First-principles data

Calculations on In2Mg6Sr (No. 123) with r2SCAN yield a formation energy of -0.2 eV per atom.

With PBEsol, we obtain for Al8CoNb2 (No. 123) a formation energy of -0.3 eV per atom.

With r2SCAN+SOC, we obtain for VZrHfN3 (No. 187) a formation energy of -1.5 eV per atom.

With rVV10, we obtain for Sb4O4SeS (No. 6) a formation energy of -0.9 eV per atom.

Calculations on Al2Co (No. 123) with RPA@r2SCAN yield a formation energy of -0.4 eV per atom.

Calculations on BiCd3I3 (No. 6) with PBEsol yield a formation energy of -0.4 eV per atom.

Calculations on Zr2Hf2O (No. 164) with LDA yield a formation energy of -1.2 eV per atom.

Calculations on Sc4InAl (P-6m2) with HSE06 yield a formation energy of -0.4 eV per atom.

Calculations on Li4K2PSb (No. 25) with PBEsol+D3(BJ) yield a formation energy of -0.6 eV per atom.

With LDA, we obtain for Ga4NP2Sb (No. 115) a formation energy of -0.2 eV per atom.

With LDA, we obtain for Zn4AuPt3 (No. 123) a formation energy of -0.5 eV per atom.

With HSE06, we obtain for Ru2LaSi2N (No. 139) a formation energy of -1.1 eV per atom.

Calculations on Ag2HfZn3 (P4/mmm) with PET-MAD-S 1.6 (machine-learned potential) (remark: doubtful: it relaxed to a cell whose proportions differ from the given one's by over 8%) yield a formation energy of -0.1 eV per atom.

With optB88-vdW, we obtain for SnAs2Te4 (No. 166) a formation energy of -0.1 eV per atom.

Calculations on RbLuO2 (No. 166) with r2SCAN yield a formation energy of -2.7 eV per atom.

With MS2, we obtain for In2B6N5P3 (P3m1) (remark: doubtful: it includes the strain energy of another functional's geometry) a formation energy of -0.1 eV per atom.